Computed values

crystal  space group  functional  calculated largest energy gap near the Fermi level [eV]  calculated E_gap (HOMO-LUMO) [eV]  experiment
tetragonal tungsten(VI) oxide  P4/ncc, tetragonal  DFT-HSE06  2.088  2.088  WO3 (monoclinic, P21/c): band gap 2.8 eV